Relaxed structures from a DFT study of a Si dangling bond (backed by two Si and one O) near the interface of HfSiO4 on Si(001)

They can include metastable forms and reference structures, such as a clean host or a free molecule. Learned potentials proposed many of the starting structures, and made any amorphous part.

A reaction's end (H5Hf19O88SSi123, net moment 1 μB), relaxed in r2SCAN:
236
Lattice="10.8885 0 0 0 10.8885 0 -1.2979 0.0441 32.6726" pbc="T T T"
O 9.294 1.445 0.144
O 3.608 6.847 0.069
O 1.324 3.93 0.162
Si 4.833 5.803 0.445
Si 0.311 5.216 0.502
Si 5.684 10.205 0.475
Si 7.494 8.636 0.639
Si 10.386 0.357 0.699
Si 8.152 2.511 0.653
Si 2.554 7.949 0.721
H 4.888 2.089 0.833
Si 2.305 2.994 1.077
Si 6.566 1.225 1.826
Si 9.376 4.184 1.757
Si 6.484 6.872 1.808
Si 3.874 9.525 1.872
Si 9.231 9.588 1.912
Si 1.06 1.37 2.118
Si 3.914 4.29 2.096
Si 1.136 6.754 2.089
Si 7.934 5.5 3.104
Si 5.259 2.704 3.23
Si 10.592 8.196 3.249
Si 7.918 0.025 3.343
Si 10.618 2.867 3.326
Si 5.158 8.154 3.299
Si 2.53 10.878 3.277
Si 2.51 5.526 3.497
Si 6.629 4.113 4.547
Si 3.85 1.397 4.621
Si 9.224 6.837 4.589
Si 1.118 9.536 4.608
Si 9.273 1.444 4.651
Si 1.106 4.124 4.737
Si 6.529 9.537 4.652
Si 3.869 6.886 4.777
Si -0.232 0.045 5.943
Si 5.183 0.035 5.987
Si 2.479 2.725 6.006
Si 7.924 2.788 5.992
Si 5.257 5.447 5.968
Si 10.596 5.511 5.987
Si 2.454 8.239 6.039
Si 7.896 8.177 5.985
Si 6.553 1.407 7.323
Si 3.858 4.109 7.319
Si 1.081 6.854 7.345
Si 9.284 9.566 7.297
Si 1.11 1.372 7.363
Si 9.274 4.137 7.369
Si 6.565 6.815 7.374
Si 3.822 9.593 7.384
Si 7.915 0.027 8.648
Si 2.472 5.478 8.645
Si 2.462 0.041 8.743
Si -0.253 2.755 8.698
Si 5.202 2.759 8.678
Si 7.919 5.473 8.741
Si -0.267 8.219 8.679
Si 5.181 8.191 8.703
Si 9.242 1.384 10.033
Si 1.135 4.129 10.03
Si 3.795 6.828 10.049
Si 6.57 9.562 10.04
Si 3.854 1.421 10.05
Si 6.534 4.105 10.078
Si 9.28 6.869 10.06
Si 1.087 9.542 10.069
Si -0.298 0.017 11.38
Si 5.21 0.048 11.386
Si 7.871 2.71 11.42
Si 2.517 2.797 11.39
Si -0.228 5.501 11.372
Si 5.159 5.483 11.409
Si 2.442 8.176 11.432
Si 7.908 8.204 11.427
Si 1.124 1.391 12.627
Si 9.268 4.128 12.659
Si 3.851 9.569 12.717
Si 6.51 1.365 12.85
Si 3.849 4.135 12.832
Si 1.089 6.818 12.828
Si 6.512 6.844 12.765
Si 9.25 9.571 12.806
Si -0.212 2.765 13.921
Si 2.457 0.052 13.996
Si 7.87 5.411 14.034
Si 5.182 8.256 14.137
Si 5.168 2.752 14.238
Si 2.483 5.485 14.203
Si -0.305 8.186 14.166
Si 7.867 10.875 14.214
Si 9.338 1.462 15.293
Si 1.066 4.045 15.413
Si 9.1 6.832 15.428
Si 1.167 9.582 15.401
Si 3.676 1.388 15.504
Si 3.869 6.881 15.546
Si 6.617 4.085 15.565
Si 6.531 9.506 15.684
Si -0.111 0.211 16.612
Si -0.494 5.303 16.574
Si 5.636 5.882 16.706
Si 8.365 2.977 16.782
Si 2.744 8.531 16.814
Si 4.9 10.794 16.821
Si 2.024 2.459 16.884
Si 7.327 7.552 16.872
O 9.37 4.207 17.253
O 0.91 1.29 17.404
O 3.852 9.644 17.535
H 9.995 10.343 17.619
O 0.326 6.181 17.669
O 5.348 0.828 18.11
O 8.19 2.05 18.088
H 5.269 5.529 18.1
O 2.073 8.21 18.279
O 2.384 3.006 18.368
O 7.618 7.545 18.493
Hf 0.563 7.177 19.298
O 3.125 0.647 19.609
Si 4.757 1.004 19.597
O -0.347 0.46 19.828
O 9.886 8.568 19.763
Hf 8.805 1.731 19.941
Hf 1.485 2.094 19.939
Hf 3.173 9.416 19.862
O 9.787 5.891 19.995
O -0.148 3.26 20.127
O 4.13 7.736 20.103
O 5.062 2.45 20.226
O 4.293 5.05 20.238
O 7.48 0.39 20.292
O 1.91 6.261 20.328
Hf 8.222 7.295 20.348
O 1.245 9.233 20.32
O 8.292 3.645 20.441
Si -0.257 9.851 20.492
O 5.169 10.537 20.462
Si 9.687 4.392 20.703
Si 3.482 6.372 20.733
Si 4.198 3.62 20.987
O 2.662 3.16 21.077
O 7.563 8.987 21.262
Si 6.588 10.362 21.424
O 7.014 6.226 21.645
O 1.346 0.949 21.876
O 3.134 9.758 22.046
O 9.297 1.662 22.104
O -0.659 9.904 22.055
O 9.931 4.73 22.28
O 3.585 6.562 22.317
O 9.262 7.361 22.346
O 4.863 3.886 22.481
O 6.872 0.564 22.642
O 5.698 9.239 22.599
Si 2.624 0.291 22.699
O 3.797 1.345 22.912
Si 7.977 1.664 23.111
Si 9.627 6.028 23.21
Hf 7.304 7.997 23.176
Hf -0.224 0.398 23.294
Hf 6.519 5.043 23.298
Hf 4.087 8.191 23.309
O 7.288 3.103 23.355
O 5.7 6.958 23.887
O 8.216 5.884 24.043
O 2.018 8.004 23.983
O 1.813 10.901 24.094
Hf 4.548 2.681 24.163
O 0.01 6.166 24.178
O 8.856 0.979 24.341
O 7.788 9.118 24.662
Si 1.316 6.812 24.849
O -0.276 10.007 24.938
O 5.663 1.323 24.995
O 5.596 4.386 25.157
O 2.442 5.676 25.163
O 3.911 9.164 25.182
O 2.996 3.118 25.309
Hf 1.687 9.424 25.696
Hf 8.816 10.302 25.777
Si 2.519 4.408 26.166
O 0.952 7.657 26.185
Si 5.873 1.1 26.556
Si 4.483 9.264 26.699
O 7.393 0.646 26.912
O 9.769 1.159 26.917
O 1.049 4.311 26.875
O 4.997 10.744 27.035
O 5.621 8.179 27.095
Hf 5.684 4.425 27.178
O 1.123 10.56 27.232
O 5.615 2.496 27.302
O 3.573 4.631 27.415
O 8.947 9.159 27.4
O 3.137 9.107 27.569
O 7.591 4.739 27.723
Si 0.139 0.748 27.782
O 1.086 2.004 28.273
Si 5.766 7.655 28.648
Hf 8.35 1.093 28.659
Hf 0.561 4.109 28.709
O 5.152 6.148 28.666
O 9.535 3.219 28.843
Si 8.441 8.883 28.898
O 3.534 0.841 29.014
Si 8.613 4.61 28.969
O -0.956 5.624 29.046
O 7.353 7.671 29.015
O -0.651 0.318 29.167
Si 2.272 1.69 29.429
O 7.808 10.258 29.465
O 5.212 3.794 29.58
O 1.59 5.713 29.618
O 4.883 8.573 29.629
O 2.353 3.308 29.741
Hf 3.656 5.042 29.686
Hf 3.321 9.78 29.663
O 7.148 2.072 29.797
O -1.113 8.501 29.819
O 1.602 8.765 29.938
O 7.698 4.554 30.318
Si 6.528 3.399 30.445
Hf 0.166 6.995 30.398
O 1.53 0.66 30.472
Hf 0.145 10.075 30.695
O 3.917 5.345 31.6
O 3.82 10.311 31.606
O -0.895 6.026 31.733
H 6.63 8.28 31.944
O 6.131 3.19 31.992
O 0.381 8.418 32.055
O -0.986 10.816 32.063
H 2.645 0.961 32.192
S 2.712 2.296 32.438

A reaction's end (H5Hf19O88SSi123, net moment 1 μB), relaxed in r2SCAN:
236
Lattice="10.8885 0 0 0 10.8885 0 -1.2979 0.0441 32.6726" pbc="T T T"
O 9.298 1.449 0.134
O 1.32 3.95 0.13
O 3.634 6.855 0.071
Si 0.305 5.214 0.502
Si 4.843 5.8 0.462
Si 5.733 10.26 0.606
Si 10.405 0.379 0.705
Si 8.156 2.51 0.655
Si 2.565 7.938 0.72
Si 7.5 8.65 0.655
Si 2.366 2.998 0.969
Si 9.376 4.186 1.763
Si 6.494 6.877 1.814
Si 6.562 1.271 1.858
Si 3.868 9.532 1.877
Si 9.246 9.609 1.917
Si 1.097 1.42 2.079
Si 3.905 4.282 2.083
Si 1.141 6.753 2.089
Si 7.938 5.505 3.115
Si 5.247 2.721 3.224
Si 2.524 0.014 3.267
Si 7.931 0.052 3.346
Si 10.634 2.869 3.322
Si 5.164 8.162 3.305
Si 10.601 8.202 3.251
Si 2.526 5.53 3.497
Si 3.851 1.408 4.621
Si 6.624 4.118 4.552
Si 9.231 6.844 4.593
Si 1.126 9.551 4.606
Si 6.541 9.553 4.65
Si 9.291 1.456 4.658
Si 1.115 4.133 4.734
Si 3.875 6.895 4.783
Si 5.188 0.047 5.987
Si -0.222 0.056 5.954
Si 2.483 2.734 6.011
Si 7.932 2.799 5.995
Si 5.264 5.456 5.979
Si 10.604 5.519 5.991
Si 7.901 8.187 5.988
Si 2.462 8.252 6.042
Si 6.559 1.418 7.325
Si 3.861 4.119 7.325
Si 1.087 6.865 7.347
Si 9.287 9.575 7.301
Si 1.118 1.384 7.372
Si 9.278 4.148 7.374
Si 6.571 6.826 7.381
Si 3.828 9.605 7.389
Si 2.475 5.489 8.649
Si 7.918 0.038 8.652
Si 2.469 0.052 8.749
Si -0.249 2.765 8.703
Si 5.208 2.77 8.682
Si 7.924 5.484 8.746
Si -0.263 8.228 8.683
Si 5.185 8.202 8.708
Si 9.244 1.394 10.037
Si 1.138 4.139 10.035
Si 6.574 9.573 10.046
Si 3.861 1.431 10.056
Si 6.538 4.115 10.082
Si 3.798 6.838 10.053
Si 9.284 6.879 10.066
Si 1.092 9.551 10.072
Si -0.295 0.026 11.38
Si 5.215 0.057 11.389
Si 7.874 2.719 11.422
Si 2.521 2.806 11.391
Si -0.225 5.511 11.375
Si 5.163 5.492 11.41
Si 2.445 8.185 11.433
Si 7.912 8.214 11.429
Si 1.126 1.4 12.627
Si 9.27 4.137 12.66
Si 3.853 9.579 12.717
Si 3.851 4.144 12.832
Si 1.091 6.829 12.83
Si 6.514 6.854 12.765
Si 9.253 9.582 12.807
Si 6.513 1.375 12.853
Si -0.21 2.773 13.915
Si 2.457 0.059 13.993
Si 7.87 5.42 14.028
Si 5.185 8.267 14.132
Si 5.168 2.761 14.236
Si 2.485 5.494 14.199
Si -0.303 8.197 14.167
Si 7.871 10.885 14.215
Si 9.343 1.472 15.293
Si 1.067 4.053 15.407
Si 9.099 6.841 15.422
Si 1.169 9.594 15.404
Si 3.674 1.395 15.5
Si 3.873 6.889 15.538
Si 6.618 4.093 15.56
Si 6.532 9.514 15.68
Si -0.106 0.225 16.616
Si -0.497 5.309 16.563
Si 5.637 5.89 16.699
Si 8.364 2.988 16.774
Si 2.748 8.534 16.804
Si 4.899 10.802 16.814
Si 2.026 2.472 16.877
Si 7.325 7.561 16.862
O 9.371 4.214 17.252
O 0.912 1.306 17.42
O 3.852 9.649 17.54
H 9.998 10.355 17.621
O 0.321 6.189 17.662
O 5.343 0.839 18.104
O 8.183 2.064 18.084
H 5.268 5.541 18.094
O 2.088 8.201 18.277
O 2.388 3.024 18.362
O 7.612 7.556 18.488
Hf 0.556 7.186 19.284
O 3.117 0.655 19.605
Si 4.75 1.012 19.589
O -0.362 0.471 19.828
O 9.881 8.574 19.761
Hf 3.168 9.421 19.832
Hf 8.793 1.745 19.931
Hf 1.475 2.101 19.912
O 9.779 5.899 19.988
O -0.162 3.264 20.117
O 5.055 2.455 20.223
O 4.276 5.056 20.235
O 4.111 7.744 20.155
O 7.471 0.401 20.287
O 1.887 6.262 20.328
Hf 8.216 7.303 20.335
O 1.24 9.252 20.298
O 8.28 3.655 20.443
O 5.161 10.54 20.45
Si -0.264 9.86 20.484
Si 9.679 4.4 20.694
Si 3.454 6.365 20.744
Si 4.184 3.622 20.98
O 2.65 3.16 21.065
O 7.565 8.996 21.254
Si 6.581 10.366 21.41
O 7.006 6.236 21.639
O 1.33 0.965 21.872
O 3.118 9.769 22.035
O 9.282 1.671 22.11
O -0.657 9.91 22.053
O 9.924 4.735 22.272
O 3.547 6.529 22.334
O 9.252 7.367 22.347
O 4.851 3.891 22.472
O 6.862 0.559 22.638
O 5.692 9.238 22.576
Si 2.612 0.304 22.684
O 3.789 1.35 22.907
Si 7.957 1.663 23.113
Si 9.614 6.03 23.204
Hf 7.296 8.004 23.164
Hf -0.239 0.417 23.279
Hf 6.502 5.056 23.286
Hf 4.07 8.192 23.259
O 7.25 3.094 23.362
O 5.687 6.963 23.866
O 8.203 5.879 24.035
O 2.007 8.003 23.988
O 1.798 10.91 24.081
Hf 4.565 2.677 24.152
O -0.005 6.165 24.176
O 8.838 0.98 24.345
O 7.779 9.12 24.662
Si 1.298 6.809 24.851
O -0.282 10.025 24.948
O 5.655 1.299 24.995
O 3.93 9.179 25.117
O 5.589 4.39 25.158
O 2.412 5.672 25.184
O 3.006 3.116 25.294
Hf 1.647 9.434 25.655
Hf 8.8 10.306 25.782
Si 2.513 4.388 26.166
O 0.92 7.671 26.174
Si 5.864 1.092 26.557
Si 4.511 9.243 26.619
O 7.392 0.663 26.915
O 9.793 1.119 26.937
O 1.048 4.248 26.882
O 5.01 10.709 27.028
O 5.6 8.139 27.071
Hf 5.665 4.413 27.176
O 5.579 2.483 27.296
O 1.148 10.519 27.288
O 3.564 4.626 27.412
O 8.904 9.156 27.408
O 3.135 9.069 27.47
O 7.576 4.718 27.723
Si 0.145 0.704 27.828
O 1.076 1.956 28.357
Si 5.713 7.655 28.644
Hf 8.346 1.086 28.672
Hf 0.56 4.059 28.716
O 5.119 6.145 28.678
O 9.518 3.185 28.843
Si 8.397 8.879 28.907
O 3.562 0.836 29.006
Si 8.6 4.58 28.964
O -0.966 5.589 29.033
O 7.291 7.687 29.033
O -0.669 0.29 29.201
Hf 3.183 9.726 29.426
Si 2.299 1.658 29.495
O 7.781 10.259 29.477
O 5.206 3.788 29.58
O 1.571 5.668 29.622
O 4.786 8.587 29.584
O 2.372 3.29 29.731
Hf 3.641 5.024 29.7
O 7.132 2.063 29.793
O -1.164 8.467 29.826
O 1.547 8.655 29.86
O 7.694 4.539 30.318
O 1.617 0.428 30.387
Si 6.519 3.391 30.446
Hf 0.131 6.946 30.373
Hf 0.105 10.001 30.707
H 3.425 0.37 31.614
O 3.917 5.322 31.613
O 3.941 10.425 31.617
O -0.938 6.036 31.733
H 6.596 8.336 31.936
O 6.118 3.181 31.993
O 0.398 8.389 32.04
O -0.975 10.819 32.062
S 2.612 2.114 32.408
H 3.552 3.071 32.496

A reaction's end (H5Hf19O88SSi123, net moment 1 μB), relaxed in r2SCAN under constraints:
236
Lattice="10.8885 0 0 0 10.8885 0 -1.2979 0.0441 32.6726" pbc="T T T"
O 3.585 6.833 0.065
O 9.27 1.433 0.152
O 1.253 3.909 0.209
Si 4.817 5.795 0.429
Si 0.269 5.236 0.503
Si 5.673 10.189 0.481
Si 7.473 8.61 0.646
Si 10.336 0.321 0.695
Si 8.132 2.507 0.655
Si 2.545 7.943 0.728
Si 2.186 3.015 1.196
Si 6.528 1.224 1.812
Si 9.349 4.18 1.767
Si 6.462 6.848 1.815
Si 3.867 9.513 1.873
Si 9.2 9.563 1.925
Si 1.019 1.3 2.129
Si 3.906 4.262 2.07
Si 1.12 6.753 2.092
Si 7.908 5.483 3.121
Si 5.24 2.681 3.221
Si 7.89 0.028 3.329
Si 10.609 2.862 3.326
Si 5.147 8.143 3.305
Si 10.576 8.184 3.261
Si 2.525 10.854 3.29
Si 2.506 5.513 3.486
Si 3.836 1.389 4.627
Si 9.259 1.427 4.647
Si 6.599 4.092 4.554
Si 9.205 6.822 4.596
Si 1.106 9.52 4.62
Si 1.103 4.116 4.737
Si 6.521 9.531 4.652
Si 3.859 6.872 4.78
Si 10.647 0.037 5.948
Si 5.171 0.022 5.989
Si 2.467 2.714 6.012
Si 7.912 2.777 5.99
Si 5.245 5.434 5.976
Si 10.585 5.498 5.989
Si 2.443 8.221 6.046
Si 7.882 8.168 5.989
Si 6.544 1.394 7.324
Si 3.845 4.099 7.326
Si 1.069 6.839 7.349
Si 9.271 9.557 7.299
Si 1.098 1.364 7.368
Si 9.261 4.125 7.37
Si 6.553 6.805 7.378
Si 3.811 9.581 7.387
Si 2.46 5.467 8.65
Si 2.452 0.032 8.744
Si 7.904 0.018 8.651
Si -0.264 2.746 8.701
Si 5.195 2.749 8.68
Si 7.909 5.464 8.741
Si -0.277 8.21 8.68
Si 5.171 8.182 8.707
Si 9.232 1.375 10.035
Si 1.124 4.119 10.035
Si 6.561 9.553 10.043
Si 3.846 1.411 10.051
Si 6.525 4.096 10.079
Si 3.785 6.819 10.051
Si 9.27 6.86 10.061
Si 1.078 9.533 10.07
Si 5.203 0.039 11.387
Si 7.863 2.702 11.421
Si 2.51 2.788 11.391
Si -0.236 5.494 11.373
Si 5.152 5.474 11.409
Si 2.434 8.168 11.432
Si 7.901 8.196 11.427
Si -0.305 10.898 11.379
Si 1.116 1.383 12.627
Si 9.26 4.12 12.66
Si 3.843 9.561 12.717
Si 3.842 4.128 12.831
Si 1.081 6.811 12.828
Si 6.505 6.836 12.765
Si 9.243 9.564 12.805
Si 6.503 1.358 12.85
Si -0.219 2.759 13.919
Si 2.451 0.045 13.995
Si 7.864 5.405 14.033
Si 5.176 8.25 14.135
Si 5.162 2.747 14.236
Si 2.478 5.48 14.201
Si -0.311 8.181 14.165
Si 7.862 10.869 14.213
Si 9.333 1.456 15.293
Si 1.06 4.039 15.409
Si 9.095 6.826 15.426
Si 1.161 9.578 15.4
Si 3.671 1.382 15.5
Si 3.865 6.875 15.544
Si 6.612 4.08 15.565
Si 6.526 9.499 15.679
Si -0.114 0.208 16.612
Si -0.497 5.299 16.572
Si 5.632 5.877 16.704
Si 8.36 2.975 16.78
Si 2.741 8.527 16.809
Si 4.898 10.79 16.816
Si 2.021 2.456 16.878
Si 7.323 7.548 16.868
O 9.367 4.203 17.252
O 0.908 1.288 17.404
O 3.848 9.641 17.533
H 9.993 10.341 17.621
O 0.324 6.176 17.668
O 5.35 0.823 18.104
O 8.187 2.051 18.089
H 5.265 5.526 18.099
O 2.072 8.206 18.276
O 2.384 3.004 18.361
O 7.618 7.546 18.489
Hf 0.565 7.175 19.294
O 3.129 0.646 19.606
Si 4.761 1.003 19.592
O -0.344 0.462 19.827
O 9.891 8.569 19.76
Hf 8.809 1.734 19.938
Hf 1.488 2.093 19.931
Hf 3.175 9.416 19.851
O 9.789 5.892 19.993
O -0.146 3.26 20.123
O 4.134 7.737 20.095
O 5.066 2.45 20.218
O 4.295 5.051 20.232
O 7.485 0.393 20.292
O 1.913 6.263 20.329
Hf 8.226 7.298 20.341
O 1.249 9.236 20.317
O 8.294 3.647 20.444
Si -0.253 9.852 20.489
O 5.175 10.538 20.459
Si 9.691 4.393 20.701
Si 3.486 6.374 20.728
Si 4.201 3.62 20.98
O 2.666 3.159 21.07
O 7.57 8.99 21.259
Si 6.593 10.364 21.421
O 7.018 6.231 21.639
O 1.352 0.951 21.872
O 3.141 9.758 22.04
O 9.302 1.666 22.104
O -0.654 9.906 22.053
O 9.94 4.731 22.277
O 3.596 6.566 22.312
O 9.268 7.362 22.344
O 4.869 3.887 22.472
O 6.879 0.562 22.642
O 5.706 9.241 22.596
Si 2.632 0.292 22.691
O 3.807 1.343 22.905
Si 7.981 1.664 23.11
Si 9.634 6.03 23.207
Hf 7.314 8 23.174
Hf -0.216 0.402 23.288
Hf 6.523 5.049 23.285
Hf 4.096 8.195 23.304
O 7.279 3.097 23.357
O 5.709 6.96 23.884
O 8.222 5.881 24.036
O 2.03 8.006 23.982
O 1.82 10.902 24.086
Hf 4.574 2.673 24.152
O 0.017 6.17 24.175
O 8.862 0.984 24.341
O 7.801 9.118 24.662
Si 1.324 6.815 24.846
O -0.267 10.014 24.936
O 5.67 1.307 25.003
O 5.607 4.389 25.147
O 2.451 5.679 25.159
O 3.923 9.182 25.176
O 3.02 3.121 25.296
Hf 1.696 9.43 25.687
Hf 8.825 10.308 25.775
Si 2.535 4.405 26.154
O 0.96 7.663 26.181
Si 5.88 1.1 26.566
Si 4.495 9.271 26.694
O 7.402 0.646 26.919
O 9.784 1.163 26.922
O 1.065 4.301 26.864
O 5.65 8.198 27.076
O 4.997 10.752 27.059
Hf 5.705 4.428 27.159
O 1.16 10.59 27.213
O 5.623 2.501 27.301
O 3.585 4.633 27.407
O 8.977 9.172 27.4
O 3.155 9.088 27.567
O 7.614 4.743 27.694
Si 0.16 0.753 27.781
O 1.09 2.013 28.297
O 5.188 6.149 28.625
Si 5.804 7.658 28.621
Hf 8.372 1.093 28.662
Hf 0.572 4.126 28.699
O 9.552 3.233 28.835
Si 8.63 4.625 28.947
Si 8.472 8.89 28.897
O -0.939 5.638 29.029
O 7.387 7.673 28.994
O 3.5 0.83 29.051
O -0.623 0.305 29.164
Si 2.249 1.695 29.474
O 7.824 10.26 29.463
O 5.222 3.808 29.582
Hf 3.681 5.075 29.649
O 1.607 5.732 29.6
O 4.913 8.549 29.618
Hf 3.354 9.756 29.657
O 7.167 2.089 29.783
O 2.363 3.324 29.761
O -1.089 8.51 29.823
O 1.619 8.793 29.944
O 7.711 4.58 30.29
Si 6.55 3.419 30.433
Hf 0.181 7.012 30.401
O 1.502 0.739 30.566
Hf 0.171 10.108 30.727
H 2.686 3.063 31.603
O 3.908 5.369 31.572
O 3.848 10.278 31.592
O -0.881 6.021 31.725
H 3.176 1.144 31.846
O 6.179 3.228 31.984
H 6.613 8.259 31.95
O 0.387 8.424 32.057
O -1.039 10.787 32.057
S 3.197 2.292 32.58

A reaction's end (H5Hf19O88SSi123, net moment 1 μB), relaxed in r2SCAN:
236
Lattice="10.8885 0 0 0 10.8885 0 -1.2979 0.0441 32.6726" pbc="T T T"
O 1.313 3.895 0.088
O 3.613 6.81 0.105
O 9.196 1.441 0.167
Si 0.314 5.175 0.418
Si 4.832 5.764 0.441
Si 5.641 10.232 0.413
Si 10.276 0.281 0.573
Si 8.073 2.525 0.636
Si 7.445 8.637 0.613
Si 2.544 7.908 0.721
Si 2.384 2.912 0.865
Si 9.368 4.163 1.72
Si 6.473 1.222 1.774
Si 6.476 6.858 1.787
Si 3.845 9.524 1.803
Si 1.061 1.319 1.901
Si 9.178 9.559 1.899
Si 3.863 4.225 2.034
Si 1.11 6.699 2.062
Si 7.922 5.474 3.075
Si 5.208 2.678 3.178
Si 10.634 2.78 3.216
Si 10.57 8.159 3.211
Si 2.478 10.865 3.185
Si 7.869 0.032 3.288
Si 5.138 8.153 3.255
Si 2.501 5.475 3.46
Si 6.59 4.083 4.499
Si 3.796 1.372 4.564
Si 9.257 1.425 4.584
Si 9.199 6.813 4.56
Si 1.097 9.523 4.551
Si 6.503 9.531 4.609
Si 1.075 4.069 4.666
Si 3.848 6.871 4.722
Si 10.631 0.024 5.91
Si 7.908 2.764 5.949
Si 5.236 5.426 5.939
Si 10.58 5.468 5.949
Si 5.146 0.015 5.952
Si 2.45 2.698 5.979
Si 2.436 8.217 6.002
Si 7.871 8.165 5.958
Si 1.074 1.357 7.334
Si 6.523 1.395 7.281
Si 3.825 4.097 7.285
Si 9.241 4.119 7.337
Si 1.056 6.833 7.302
Si 6.531 6.808 7.342
Si 9.253 9.555 7.268
Si 3.789 9.579 7.356
Si 7.885 0.015 8.633
Si 2.448 5.466 8.633
Si 2.434 0.027 8.729
Si -0.282 2.739 8.687
Si 5.178 2.747 8.659
Si 7.893 5.461 8.722
Si -0.289 8.198 8.659
Si 5.154 8.181 8.693
Si 3.823 1.414 10.032
Si 9.207 1.377 10.019
Si 1.104 4.12 10.014
Si 3.765 6.824 10.037
Si 9.248 6.86 10.041
Si 6.538 9.558 10.027
Si 6.502 4.102 10.059
Si 1.056 9.531 10.052
Si 5.18 0.042 11.386
Si 7.844 2.706 11.418
Si 2.493 2.791 11.39
Si -0.255 5.491 11.369
Si 5.135 5.477 11.409
Si 2.415 8.171 11.432
Si 7.882 8.196 11.423
Si -0.325 10.897 11.377
Si 1.095 1.388 12.624
Si 9.238 4.126 12.657
Si 3.822 9.566 12.717
Si 6.477 1.366 12.843
Si 3.822 4.135 12.831
Si 1.061 6.811 12.821
Si 6.483 6.843 12.764
Si 9.221 9.566 12.798
Si -0.238 2.764 13.934
Si 2.431 0.052 14.011
Si 7.847 5.408 14.049
Si 5.146 2.756 14.247
Si 2.461 5.486 14.213
Si -0.33 8.177 14.165
Si 5.157 8.253 14.15
Si 7.836 10.871 14.209
Si 9.302 1.454 15.288
Si 1.048 4.045 15.42
Si 9.077 6.833 15.433
Si 1.14 9.566 15.396
Si 3.658 1.395 15.507
Si 6.598 4.083 15.582
Si 3.844 6.883 15.561
Si 6.515 9.505 15.685
Si -0.151 0.19 16.598
Si -0.502 5.316 16.596
Si 5.614 5.882 16.723
Si 8.357 2.968 16.81
Si 2.721 8.543 16.84
Si 4.888 10.802 16.83
Si 1.995 2.447 16.902
Si 7.314 7.553 16.903
O 9.36 4.209 17.246
O 0.883 1.269 17.335
O 3.842 9.652 17.504
H 9.962 10.337 17.621
O 0.315 6.205 17.67
O 5.347 0.826 18.113
O 8.212 2.037 18.104
H 5.239 5.521 18.111
O 2.044 8.24 18.291
O 2.344 2.978 18.383
O 7.622 7.553 18.506
Hf 0.566 7.185 19.328
O 3.137 0.655 19.619
Si 4.771 1.011 19.613
O -0.316 0.46 19.848
O 9.9 8.583 19.778
Hf 8.83 1.724 19.983
Hf 1.508 2.114 20.034
O 9.8 5.898 20.004
Hf 3.182 9.439 19.958
O 4.14 7.747 20.072
O 5.078 2.463 20.221
O -0.119 3.279 20.161
O 4.327 5.059 20.241
O 7.488 0.4 20.305
O 1.938 6.262 20.315
O 8.313 3.646 20.434
Hf 8.225 7.304 20.39
O 1.254 9.212 20.373
Si -0.244 9.854 20.531
O 5.184 10.552 20.484
Si 9.697 4.403 20.723
Si 3.51 6.383 20.729
Si 4.247 3.639 21.014
O 2.703 3.194 21.111
O 7.588 9.006 21.284
Si 6.607 10.376 21.461
O 7.038 6.235 21.652
O 1.384 0.961 21.909
O 9.325 1.669 22.111
O 3.157 9.78 22.073
O -0.642 9.922 22.088
O 9.931 4.745 22.297
O 3.617 6.585 22.306
O 9.289 7.377 22.342
O 4.916 3.895 22.495
O 5.722 9.262 22.615
O 6.913 0.588 22.663
Si 2.661 0.316 22.751
O 3.84 1.364 22.92
Si 8.022 1.681 23.143
Si 9.654 6.054 23.224
Hf 7.343 8.028 23.222
Hf 6.554 5.051 23.347
Hf 4.125 8.195 23.344
Hf -0.191 0.397 23.356
O 7.354 3.133 23.37
O 5.733 6.98 23.908
O 2.065 8.017 24.001
O 1.848 0.038 24.138
O 8.245 5.936 24.061
Hf 4.586 2.697 24.204
O 0.045 6.196 24.168
O 8.913 1.013 24.37
O 7.832 9.182 24.661
Si 1.354 6.826 24.858
O 5.713 1.335 25.002
O -0.241 10.021 24.971
O 2.464 5.672 25.149
O 5.624 4.4 25.155
O 3.961 9.198 25.163
O 3.012 3.119 25.309
Hf 1.73 9.432 25.768
Hf 8.863 10.328 25.855
Si 2.529 4.41 26.168
O 0.986 7.656 26.199
Si 5.925 1.113 26.571
Si 4.534 9.268 26.683
O 7.452 0.707 26.932
O 1.058 4.311 26.862
O -1.066 1.095 27.014
O 5.087 10.724 27.02
O 5.635 8.147 27.059
Hf 5.705 4.435 27.218
O 5.604 2.509 27.284
O 1.108 10.496 27.322
O 3.585 4.646 27.403
O 8.953 9.123 27.407
O 3.154 9.136 27.508
O 7.617 4.718 27.728
Si 0.182 0.713 27.927
O 1.153 2.001 28.277
O 5.163 6.145 28.646
Si 5.765 7.659 28.631
Hf 8.391 1.072 28.739
Hf 0.594 4.093 28.708
O 9.565 3.209 28.87
Si 8.451 8.858 28.92
O 3.683 0.888 28.964
Si 8.648 4.601 28.974
O -0.926 5.611 29.014
O 7.344 7.656 29.011
O -0.622 0.363 29.316
Si 2.399 1.697 29.406
O 7.774 10.233 29.428
O 5.241 3.823 29.539
O 1.615 5.711 29.59
O 4.845 8.572 29.566
Hf 3.282 9.823 29.642
O 2.427 3.325 29.709
Hf 3.651 5.067 29.669
O 7.153 2.07 29.832
O -1.128 8.462 29.83
O 1.595 8.711 29.986
O 1.685 0.495 30.25
O 7.72 4.555 30.319
Si 6.534 3.417 30.429
Hf 0.169 7.036 30.355
Hf 0.253 10.113 30.929
O 3.904 10.242 31.534
O 3.929 5.322 31.602
O -0.923 6.008 31.685
H 6.613 8.263 31.936
O 9.479 10.623 31.857
O 6.091 3.236 31.977
O 0.331 8.315 32.089
S 2.644 2.022 32.385
H 3.47 3.086 32.427
H 1.046 10.702 32.563
